Computed values

Ga3AlP3Sb (space group P3m1), Mg substituting for Ga (site 1 of 3), 1 in 12 by PBEsol (remark: doubtful: the moment doesn't fit the electron count, so bands are partly filled on this k-mesh) -> net spin moment of the cell 0.553 μB, largest spin moment on one atom 0.054 μB
VTiO₄ (space group Cmmm), (100) facet, slab thickness = 9.8 Å by PBE -> work function 5.95 eV
AgCuAl (space group Imm2) by r²SCAN -> density of states within about 0.2 eV of the Fermi level 0.209 states/eV per atom, mean Fermi velocity 11.55 10⁵ m/s
TiPtSi (space group F-43m), (110) surface, 10.4 Å film by rev-vdW-DF2 (remark: doubtful: it includes the strain energy of another functional's geometry) -> surface energy 2.34 J/m2
SnSiC₂ (space group R3m), (112̄0) facet, slab thickness = 10.0 Å by PBEsol -> mean distance to the nearest neighbour 1.918 Å, distance between the film's outermost nuclei 8.800 Å, shortest distance between two atoms 1.809 Å
PtCuAsS2 (space group Cmc21), neutral S vacancy (next to 2 Cu and 2 Pt), 30-atom cell, from the pure elements by PET-OMat-S (machine-learned potential) -> formation energy 1.72 eV
AgCuO₂ (space group C2/m), (010) facet, slab thickness = 5.7 Å by LDA -> work function 6.34 eV
Pt4Pd (space group C2/m) by EAM (force field) -> volume 14.9 Å³/atom